crystal & case & functional & remark & result \\
\hline
4H-SiC(000-1) surface with every top C atom bearing one H, once 6.1 HCl/nm² have been adsorbed & reaction HCl(g) → HCl(surface, split or whole), 0.98 nm² cell & rev-vdW-DF2//r2SCAN+rVV10 & r2SCAN+rVV10 missed its lab check on metals; a rebuilt layer, which a real surface needn't reach; on the hexagonally stacked one of this polytype's two terraces & coverage-averaged reaction energy, 0 → this coverage -0.57 eV; avg. reaction energy, initial coverage 4.1 nm⁻², final coverage as stated -0.53 eV \\
fluorinated monoclinic HfO2(001), with 7.6 bridging F per nm², after replacing 1.9 O per nm² by 2 F each & reaction O(surface) + 2 HF(g) → 2 F(surface) + H2O(g), 1.05 nm² cell & rev-vdW-DF2//r2SCAN+rVV10 & not checked against measurements; a rebuilt layer, which a real surface needn't reach; the starting surface has a lower form & coverage-averaged reaction energy, 0 → this coverage -1.70 eV; avg. reaction energy, initial coverage 0.9 nm⁻², final coverage as stated -1.64 eV \\
(0001) face of hexagonal La$_2$O$_3$, initially bare, after each of 1.7 O per nm² is replaced by 2 Cl & reaction O(surface) + 2 HCl(g) → 2 Cl(surface) + H2O(g), 1.20 nm² cell & HSE06//r2SCAN+rVV10 & not checked against measurements & coverage-averaged reaction energy, 0 → this coverage -2.53 eV; avg. reaction energy, initial coverage 0.8 nm⁻², final coverage as stated -2.53 eV \\
restructured C54 TiSi$_2$(001) with 15.3 O nm⁻² adsorbed on the initially bare surface & reaction 1/2 O2(g) → O(surface), 1.57 nm² cell & r2SCAN+rVV10 & not checked against measurements; a rebuilt layer, which a real surface needn't reach & coverage-averaged reaction energy, 0 → this coverage -4.32 eV; avg. reaction energy, initial coverage 11.5 nm⁻², final coverage as stated -4.63 eV \\
I-adsorbed Ir(100) (θ = 3.4 I/nm², initially adsorbate-free surface) & reaction HI(g) → I(surface) + 1/2 H2(g), 1.18 nm² cell & r2SCAN+rVV10 & this method missed its lab check & coverage-averaged reaction energy, 0 → this coverage -2.62 eV \\
N-adsorbed Mo(211) (θ = 8.3 N/nm², initially adsorbate-free surface) & reaction N(g) → N(surface), 0.97 nm² cell & rev-vdW-DF2//r2SCAN+rVV10 & r2SCAN+rVV10 missed its lab check; a rebuilt layer, which a real surface needn't reach; r2SCAN+rVV10's magnetism here may be an artefact & coverage-averaged reaction energy, 0 → this coverage -6.75 eV \\
initially bare Ru(0001), after adsorbing 7.9 I per nm² & reaction 1/2 I2(g) → I(surface), 0.76 nm² cell & rev-vdW-DF2//r2SCAN+rVV10 & r2SCAN+rVV10 missed its lab check & coverage-averaged reaction energy, 0 → this coverage -1.67 eV; avg. reaction energy, initial coverage 5.3 nm⁻², final coverage as stated 0.03 eV \\
N-adsorbed W(110) (θ = 4.7 N/nm², initially adsorbate-free surface) & reaction NH3(g) → N(surface) + 3/2 H2(g), 0.85 nm² cell & RPBE//r2SCAN+rVV10 & r2SCAN+rVV10 missed its lab check & coverage-averaged reaction energy, 0 → this coverage -0.75 eV \\